First-principles data

We ran r2SCAN meta-GGA on the carbon–hydrogen complex (C$_{\mathrm{i}}$–H$_{\mathrm{i}}$) in silicon (charge -1, C1 symmetry, local vibrational mode: the 6th highest of 6) and found that its fractional contribution to the mode kinetic energy from a Si neighbour 1.89 Å away from the C of the defect is 0.23, its proportion of the vibrational mode's kinetic energy localised on the carbon of the defect is 0.18, its kinetic energy fraction of the mode localized on the larger contributor of the 2 Si neighbors at 1.88 Å from the defect C is 0.15, its mode KE fraction on one Si at 1.88 Å from defect C (lower of 2 values) is 0.14, its modal KE fraction (nearby Si, higher value of 2) is 0.08 and its normalised kinetic energy distribution (KED) weight of the Si atom contributing less to the mode out of 2 nearby is 0.07.
We ran r2SCAN meta-GGA on the hydrogen–hydrogen complex (H$_{\mathrm{i}}$–H$_{\mathrm{i}}$) in 4H-silicon carbide (4H polytype, charge 0, C3v symmetry, local vibrational mode: the 3rd highest of 3, mainly a rattling of the whole H2 molecule) and found that its mode kinetic energy fraction on the second of the defect's two H atoms is 0.36, its KE(H)/KE(mode) for one of the defect's two H atoms is 0.34 and its tilt of the oscillation direction away from the c-axis for the other H atom of the defect complex is 0 deg.
We ran r2SCAN meta-GGA on carbon in an interstitial position (C$_{\mathrm{i}}$) in monoclinic hafnium oxide (space group P2$_{1}$/c) (charge +4, C1 symmetry, local vibrational mode: the 4th highest of 4, mostly of atoms other than the defect's C) (remark: the structure may be metastable in r2SCAN) and found that its fraction of the mode's kinetic energy on an O atom 1.39 Å from the defect's C (larger fraction of 2 such atoms) is 0.34, its fractional contribution to the mode's kinetic energy from the smaller contributor of 2 oxygen atoms 1.39 Å from the defect's carbon is 0.27, its fraction of the mode's kinetic energy on one O atom 1.40 Å from the defect C atom is 0.21, its fraction of the mode's kinetic energy on one O atom 1.43 Å from the defect C atom is 0.13 and its proportion of the vibrational mode's kinetic energy localised on the carbon of the defect is 0.03.
When the aluminum–hydrogen complex (Al$_{\mathrm{Ga}}$–H$_{\mathrm{i}}$) in gallium nitride (charge -1, Cs symmetry, local vibrational mode: the 4th highest of 6, in a phonon gap) is calculated with r2SCAN meta-GGA, the proportion of the vibrational mode's kinetic energy localised on the aluminum of the defect is 0.50, the fraction of the mode's kinetic energy on one N atom 1.92 Å from the defect Al atom is 0.08, the kinetic energy distribution (KED) fraction for one gallium atom in the vicinity of the defect is 0.07, the fractional contribution to the mode kinetic energy from a Ga neighbour 1.83 Å away from the H of the defect is 0.05, the fraction of the mode's kinetic energy on one N atom 1.93 Å from the defect Al atom is 0.04 and the vibration angle of the defect's Al atom with respect to the c-axis is 47 deg.